Simulation summary

Crystal	Space group	Case	Method	Remark	Result	observed
BaCa2MgSe4 (barium calcium magnesium selenide)	Cmcm	I-for-Se substitution (next to 2 Mg), 12.5% I	GGA-PBEsol	doubtful	net spin moment of the cell 0.364 μB; largest spin moment on one atom 0.069 μB	-
Ni-Al compound NiAl6	R-3	(0001) slab, 11.2 Å film	r²SCAN	-	surface energy 0.9 J/m2	-
W-Al compound W2Al	P-3m1	(11-20) slab, 13.3 Å film	r2SCAN+SOC	-	surface energy 2.7 J/m2	-
Ca-Ni-Al-Ga compound CaNi2AlGa	F222	-	LDA	doubtful: it includes the strain energy of another functional's geometry	energy of mixing from CaNi2Ga2 and CaNi2Al2 in the I4/mmm structure -0.245 meV/atom	-
GeO	-	F-for-O substitution in a sheet, 1 in 16	r²SCAN	-	lattice constant a 2.935 Å; lattice constant b 4.379 Å; height between the outermost atoms 3.129 Å; change in area per atom 0.238 %	-
SrSnO3 (strontium tin oxide)	Cmcm	(1 1 0) slab, 9.2 Å film	r2SCAN+D3(BJ)	-	calculated band gap 2.4 eV	bulk SrSnO3 (Pnma): band gap = 4.0 eV (approximate value)
ScRu2Ge2	I4/mmm	Ga substituting for Ge, 25% Ga	HSE	-	density of states within about 0.4 eV of the Fermi level 0.313 states/eV per atom	-
Ba3MgY3Se8	R-3m	P substituting for Se (6-fold site), 1 in 16	GGA-PBEsol	-	substitution energy 0.9 eV	-
CdHgTe2 (cadmium mercury telluride)	-	two-dimensional crystal	r²SCAN	-	ionization energy 5.8 eV	-
GdMnGe2O7	Cmme	Se substituting for O (next to 2 Ge), 1 in 28	r²SCAN	-	calculated widest gap near the Fermi level 0.648 eV; calculated gap between filled and empty levels 0.434 eV	-
MgHgZn2Te4 (magnesium mercury zinc telluride)	P3m1	-	HSE	-	lattice constant a 4.465 Å; lattice constant c 14.72 Å; density 5.660 g/cm³; mean distance to the nearest neighbour 2.707 Å; shortest distance between two atoms 2.665 Å	-
ZrHf2Se (zirconium hafnium selenide)	Cmcm	-	r²SCAN	-	elastic Debye temperature 283.6 K	-
Ni-Cu compound NiCu	R-3m	-	r²SCAN	-	density of states within about 0.4 eV of the Fermi level 0.796 states/eV per atom; spin polarisation near the Fermi level -61.24 %; largest spin moment on one atom 0.688 μB	-
CaMnRhP2	I-4m2	-	GGA-PBEsol	-	volume 15 Å³/atom	-
Ba-Mg-Au compound BaMgAu	-	(101)-oriented film, about 12 Å thick (on the ordered crystal's own axes), with Si for the outermost Au	GGA-PBEsol	-	mean distance to the nearest neighbour 2.903 Å; height between the outermost atoms 10.63 Å; distance from a replaced site to the nearest atom of the rest of the film 2.582 Å	-
Sc-Ru-Al compound Sc3Ru2Al	P4/mmm	-	PET-MAD-S 1.6 (machine-learned potential)	-	bulk modulus 107 GPa	-